α-cristobalite SiO2(101) with 4.9 single silanols per nm², reaction O-WCl4* + SiH4 → O-WHCl3* + SiH3Cl (ligand swap with a co-reactant; following O-H* + WCl5 → O-WCl4* + HCl; the grafted W is bonded to one O and one OH of the surface), 1.63 nm² cell by transition-state theory on HSE06-D3(BJ)//r2SCAN+rVV10 (remark: not checked against measurements) → log10 of the rate constant of crossing the barrier in s⁻¹ (from the adsorbed state, 300 °C) 5.6, log10 of the rate constant of crossing the barrier in s⁻¹ (from the adsorbed state, 400 °C) 6.6
otherwise clean GaN(10-10), reaction CH3* + H* → CH4(g) (recombinative desorption) at two top atoms that surface each other across a trough (Ga-CH3 and N-H), 1.32 nm² cell by transition-state theory on ωB97M-V//r2SCAN+rVV10 (remark: r2SCAN+rVV10 missed its lab check on barriers) → log10 of the rate constant of crossing the barrier in s⁻¹ (700 °C) 4.7, log10 of the rate constant of crossing the barrier in s⁻¹ (900 °C) 6.1, log10 of the rate constant of crossing the barrier in s⁻¹ (1100 °C) 7.2
otherwise bare Ge(001)-(2×1), reaction H* + Cl* → HCl(g) (recombinative desorption) at neighbouring atoms of two dimers in one row (Ge-H and Sn-Cl), 2.56 nm² simulation cell by transition-state theory on r2SCAN+rVV10 (remark: this method missed its lab check on barriers; the products lie above the transition state; the saddle may be that of another motion) → log10 of the rate constant of crossing the barrier in s⁻¹ (300 °C) 1.8, log10 of the rate constant of crossing the barrier in s⁻¹ (400 °C) 3.6, log10 of the rate constant of crossing the barrier in s⁻¹ (500 °C) 5.0
slab of Si(110) whose top-layer atoms are each capped with one H, etch step (*Si)(*SiH)2SiH + H2O(g) + H2O(g) → (*Si)(*SiH)2Si(OH) + H2(g) + H2O(g) (H2O replacing H, with a second H2O as the proton's relay), lateral cell size: 1.25 nm² by transition-state theory on HSE06-D3(BJ)//r2SCAN+rVV10 with a CCSD(T) cluster correction (remark: r2SCAN+rVV10 missed its lab check on barriers) → log10 of the rate constant of crossing the barrier in s⁻¹ (from the adsorbed state, 25 °C) -18.4, log10 of the rate constant of crossing the barrier in s⁻¹ (from the adsorbed state, 250 °C) -6.8, log10 of the rate constant of crossing the barrier in s⁻¹ (from the adsorbed state, 600 °C) -0.7
slab of Ge(111) whose top-layer atoms are each capped with one H, etch step (*Ge)3GeH + H2O(g) + H2O(g) → (*Ge)3Ge(OH) + H2(g) + H2O(g) (H2O replacing H, with a second H2O as the proton's relay), lateral cell size: 1.25 nm² by transition-state theory on r2SCAN+rVV10 (remark: this method missed its lab check on barriers) → log10 of the rate constant of crossing the barrier in s⁻¹ (from the adsorbed state, 25 °C) -13.4, log10 of the rate constant of crossing the barrier in s⁻¹ (from the adsorbed state, 250 °C) -3.4, log10 of the rate constant of crossing the barrier in s⁻¹ (from the adsorbed state, 600 °C) 1.8
otherwise hydrogen-terminated Si(001) 2x1 surface, reaction Si2H6(g) → SiH3* + SiH3* (dissociative adsorption; SiH3 goes to the As atom and SiH3 to the Si atom) at the two atoms of one dimer (bare Si and bare As), 2.36 nm² simulation cell by transition-state theory on HSE06-D3(BJ)//r2SCAN+rVV10 with a ωB97M-V cluster correction (remark: r2SCAN+rVV10 missed its lab check on barriers) → log10 of the rate constant of crossing the barrier in s⁻¹ (from the adsorbed state, 800 °C) 9.8, log10 of the rate constant of crossing the barrier in s⁻¹ (from the adsorbed state, 1000 °C) 10.3
H-precovered Si(001)-(2×1), reaction site excepted, with one Ge atom as the nearest non-bonded top-layer neighbour of like type, reaction SiH2Cl2(g) → SiH2Cl* + Cl* (dissociative adsorption) at the two atoms of one dimer (bare Si and bare Si), 2.36 nm² simulation cell by transition-state theory on rev-vdW-DF2//r2SCAN+rVV10 (remark: r2SCAN+rVV10 missed its lab check on barriers) → log10 of the rate constant of crossing the barrier in s⁻¹ (from the adsorbed state, 800 °C) 11.5, log10 of the rate constant of crossing the barrier in s⁻¹ (from the adsorbed state, 1000 °C) 11.6
hydroxylated α-Al2O3(0001), with 15.3 bridging OH per nm², reaction O-H* + O-SiH2(NEt2)* → (O)2SiH2* + HNEt2 (later ligand exchange; following O-H* + SiH2(NEt2)2 → O-SiH2(NEt2)* + HNEt2; the grafted Si is bonded to one O of the surface), 1.37 nm² cell by transition-state theory on HSE06-D3(BJ)//r2SCAN+rVV10 (remark: r2SCAN+rVV10 missed its lab check on barriers; a higher saddle may lie on the way) → log10 of the rate constant of crossing the barrier in s⁻¹ (100 °C) 2.6, log10 of the rate constant of crossing the barrier in s⁻¹ (200 °C) 4.6, log10 of the rate constant of crossing the barrier in s⁻¹ (300 °C) 5.9, log10 of the rate constant of crossing the barrier in s⁻¹ (400 °C) 6.8
Ru(0001) with 4.0 Cl/nm² on the terrace, etch step *RuCl + *Cl → RuCl2(g) (the Ru is an adatom, and takes Cl from the terrace), in-plane supercell area: 1.01 nm2 by transition-state theory on r2SCAN+rVV10 (remark: not checked against measurements; a higher saddle may lie on the way; the products lie above the transition state) → log10 of the rate constant of crossing the barrier in s⁻¹ (25 °C) 3.8, log10 of the rate constant of crossing the barrier in s⁻¹ (250 °C) 7.5, log10 of the rate constant of crossing the barrier in s⁻¹ (600 °C) 9.5
bare amorphous HfO2, reaction HfCl4 → HfCl3* + Cl* (dissociative adsorption), 1.19 nm² cell by transition-state theory on r2SCAN+rVV10 (remark: this method missed its lab check on barriers; a lower path may exist; one patch of a glass that a learned potential made) → log10 of the rate constant of crossing the barrier in s⁻¹ (from the adsorbed state, 100 °C) 5.8, log10 of the rate constant of crossing the barrier in s⁻¹ (from the adsorbed state, 200 °C) 7.2, log10 of the rate constant of crossing the barrier in s⁻¹ (from the adsorbed state, 300 °C) 8.1, log10 of the rate constant of crossing the barrier in s⁻¹ (from the adsorbed state, 400 °C) 8.8
Al0.5Ga0.5As (110) surface, otherwise clean, reaction H* + H* → H2(g) (recombinative desorption) at two bonded surface atoms (Ga-H and As-H), 1.36 nm² simulation cell by transition-state theory on rev-vdW-DF2//r2SCAN+rVV10 (remark: r2SCAN+rVV10 missed its lab check on barriers; a higher saddle may lie on the way; one random arrangement of the alloy) → log10 of the rate constant of crossing the barrier in s⁻¹ (400 °C) 4.1, log10 of the rate constant of crossing the barrier in s⁻¹ (550 °C) 5.7, log10 of the rate constant of crossing the barrier in s⁻¹ (700 °C) 6.9
otherwise H-passivated 4H-SiC(0001) surface with bilayer-high steps, reaction F* + H* → HF(g) (recombinative desorption) at two neighbouring atoms of a step's edge (C-F and C-H), 2.62 nm² simulation cell by transition-state theory on r2SCAN+rVV10 (remark: this method missed its lab check on barriers; a higher saddle may lie on the way; a spin crossing wasn't calculated; other bonds change too; the surface rearranged as it relaxed) → log10 of the rate constant of crossing the barrier in s⁻¹ (1100 °C) 3.3, log10 of the rate constant of crossing the barrier in s⁻¹ (1350 °C) 5.1, log10 of the rate constant of crossing the barrier in s⁻¹ (1600 °C) 6.4
clean Ir(111), reaction F* + SiF3* → SiF4 (ligand's removal by a reducing agent's fragment; following SiF4 → SiF3* + F*; the grafted Si is bonded to one Ir of the surface), 1.02 nm² simulation cell by transition-state theory on rev-vdW-DF2//r2SCAN+rVV10 (remark: not checked against measurements) → log10 of the rate constant of crossing the barrier in s⁻¹ (100 °C) 7.2, log10 of the rate constant of crossing the barrier in s⁻¹ (200 °C) 8.3, log10 of the rate constant of crossing the barrier in s⁻¹ (300 °C) 9.0, log10 of the rate constant of crossing the barrier in s⁻¹ (400 °C) 9.5
β-Si3N4(0001) with 6.0 NH2 and 6.0 NH per nm², reaction N-SiH2I* + NH3 → N-SiH2(NH2)* + HI (co-reactant's ligand exchange; following N-H* + SiH2I2 → N-SiH2I* + HI; the grafted Si is bonded to one NH of the surface), 1.50 nm² cell by transition-state theory on HSE06-D3(BJ)//r2SCAN+rVV10 (remark: r2SCAN+rVV10 missed its lab check on barriers; the products lie above the transition state) → log10 of the rate constant of crossing the barrier in s⁻¹ (from the adsorbed state, 300 °C) 7.5, log10 of the rate constant of crossing the barrier in s⁻¹ (from the adsorbed state, 400 °C) 8.1
otherwise clean (001) surface of GaAs in the β2(2×4) structure, reaction AsH2* → AsH* + H* (decomposition of an adsorbed fragment; the group's H moves to a surface As atom that is three or more bonds from its site, and its As atom bonds to a surface Ga atom that is two bonds from its site) at a threefold atom at the trench's edge and the dimer atom that it bears (Ga-AsH2 and As-H), 2.55 nm² simulation cell by transition-state theory on RPBE//r2SCAN+rVV10 (remark: r2SCAN+rVV10 missed its lab check on barriers) → log10 of the rate constant of crossing the barrier in s⁻¹ (400 °C) 1.9, log10 of the rate constant of crossing the barrier in s⁻¹ (550 °C) 3.8, log10 of the rate constant of crossing the barrier in s⁻¹ (700 °C) 5.1
fluorine-terminated (110) face of rutile TiO2 with 5.2 bridging and 5.2 singly coordinated F per nm², etch step *TiF2 + *O + HF(g) + HF(g) → *TiF2-F + *O-H + HF(g) (HF splitting its H-F bond over TiF2 and O, with a second HF as the proton's relay), before the step, one Ti at the site has bonded neighbors O at 1.86, 1.90, 1.90, 2.02 Å and F at 1.97, 1.97 Å, simulation cell area 1.15 nm² by transition-state theory on rev-vdW-DF2//r2SCAN+rVV10 (remark: not checked against measurements; sensitive to the slab's thickness; the surface is metastable, as it has a lower form) → log10 of the rate constant of crossing the barrier in s⁻¹ (from the adsorbed state, 25 °C) -7.3, log10 of the rate constant of crossing the barrier in s⁻¹ (from the adsorbed state, 250 °C) 0.2, log10 of the rate constant of crossing the barrier in s⁻¹ (from the adsorbed state, 600 °C) 4.1
otherwise clean AlN(10-10), reaction H* + H* → H2(g) (recombinative desorption) at two top atoms that surface each other across a trough (Al-H and N-H), 1.23 nm² cell by transition-state theory on RPBE//r2SCAN+rVV10 (remark: r2SCAN+rVV10 missed its lab check on barriers; the products lie above the transition state) → log10 of the rate constant of crossing the barrier in s⁻¹ (1100 °C) 9.1, log10 of the rate constant of crossing the barrier in s⁻¹ (1350 °C) 9.7, log10 of the rate constant of crossing the barrier in s⁻¹ (1600 °C) 10.2
amorphous AlF3, ligand transfer F* + AlCl(CH3)2 → Cl* + AlF(CH3)2, which hands Cl to a top Al atom (originally bonded to 5 F), 1.39 nm² cell by transition-state theory on rev-vdW-DF2//r2SCAN+rVV10 (remark: r2SCAN+rVV10 missed its lab check on barriers; a higher saddle may lie on the way; a lower path may exist; one site of one small amorphous model; the barrier may be largely the molecule's release from another site; the products lie above the transition state) → log10 of the rate constant of crossing the barrier in s⁻¹ (from the adsorbed state, 150 °C) 1.9, log10 of the rate constant of crossing the barrier in s⁻¹ (from the adsorbed state, 250 °C) 4.0, log10 of the rate constant of crossing the barrier in s⁻¹ (from the adsorbed state, 350 °C) 5.4
clean (11-20)-oriented AlN surface, reaction Ga (adatom) + Al (top layer) → Ga (top layer) + Al (adatom) (an adatom's exchange into the top layer), 1.07 nm² simulation cell by transition-state theory on r2SCAN+rVV10 (remark: not checked against measurements) → log10 of the rate constant of crossing the barrier in s⁻¹ (1100 °C) 2.5, log10 of the rate constant of crossing the barrier in s⁻¹ (1350 °C) 4.1, log10 of the rate constant of crossing the barrier in s⁻¹ (1600 °C) 5.2
H-terminated Si(001)-(2×1), reaction H* + H* → H2(g) (recombinative desorption) at the two atoms of one dimer (Si-H and Sn-H), 2.36 nm² simulation cell by transition-state theory on HSE06-D3(BJ)//r2SCAN+rVV10 (remark: r2SCAN+rVV10 missed its lab check on barriers; a higher saddle may lie on the way; the surface rearranged as it relaxed) → log10 of the rate constant of crossing the barrier in s⁻¹ (400 °C) -0.3, log10 of the rate constant of crossing the barrier in s⁻¹ (600 °C) 2.9, log10 of the rate constant of crossing the barrier in s⁻¹ (800 °C) 4.9, log10 of the rate constant of crossing the barrier in s⁻¹ (1000 °C) 6.2